| compound | space group | case | functional | remark | surface energy [J/m²] |
|---|---|---|---|---|---|
| cubic Th4B | Pm-3m | (100) surface | r2SCAN+rVV10 | - | 1.23 |
| tetragonal LaTiNb8 | P4/nmm | (001) surface | PBE | - | 0.66 |
| cubic WAl12 | Im-3 | (310) surface | r2SCAN | - | 1.29 |
| tetragonal Mo5B2Sb | I4/mcm | (001) surface | r2SCAN+rVV10 | - | 1.86 |
| trigonal RePt3B | P-3m1 | (0001) surface | r2SCAN | - | 1.63 |
| tetragonal CsPt2As2 | I4/mmm | (103) surface | r2SCAN+rVV10 | - | 0.45 |
| tetragonal CaHBr | P4/nmm | (001) surface | r2SCAN+rVV10 | - | 0.14 |
| hexagonal Rh7B3 | P6_3mc | (21-31) surface | r2SCAN | - | 2.22 |
| cubic La2RhPt | Pm-3m | (111) surface | r2SCAN | - | 0.90 |
| LiAlSi | F-43m | (331) surface | r2SCAN+rVV10 | may be polar | 1.08 |
| trigonal CsLuTe2 | P-3m1 | (10-12) surface | r2SCAN+rVV10 | - | 0.40 |
| trigonal Li2SnCl6 | P-31m | (0001) surface | r2SCAN+rVV10 | - | 0.09 |
| cubic Nb3Sb4Te3 | Im-3m | (211) surface | r2SCAN | - | 0.79 |
| cubic PdCu4 | P2_13 | (100) surface | PBE | - | 1.32 |
| orthorhombic LaIr2B2 | Fddd | (010) surface | PBE | - | 1.50 |
| AcPdGe2 | Immm | (105) surface | r2SCAN | - | 0.84 |